| Formula | Case | Functional | Result |
|---|---|---|---|
| orthorhombic Pca2₁ Hf0.5Zr0.5O2 | (011) film, biaxial strain ε = -3%, one quasi-random cation arrangement in a Hf16Zr16O64 cell | r2SCAN+rVV10 | mean Bader net atomic charge on hafnium 2.72 e; mean Bader net atomic charge on zirconium 2.69 e; mean Bader net atomic charge on oxygen -1.35 e |
| orthorhombic Pca2₁ HfO2 | film constrained in plane to the (001) net of the polar phase, biaxially strained by +1%, in its own energetically favored orientation | r2SCAN+rVV10 | mean Bader net atomic charge on hafnium 2.73 e; mean Bader net atomic charge on oxygen -1.37 e |
| HfO2, polar orthorhombic Pca21 structure, O sublattice 3.12% vacant with no charge compensation | 0% biaxially strained (001) film, modeled with a cell of Hf32O62 | r2SCAN+rVV10 | mean Bader net atomic charge on hafnium 2.65 e; mean Bader net atomic charge on oxygen -1.37 e |
| non-polar orthorhombic (Pbcn) HfO2 with N on 6.25% of the anion sites and compensating vacancies on 3.12% of the O sites | Hf32O58N4 supercell, cell shape and volume relaxed to zero stress | r2SCAN+rVV10 | mean Bader net atomic charge on hafnium 2.70 e; mean Bader net atomic charge on oxygen -1.37 e; mean Bader net atomic charge on nitrogen -1.71 e |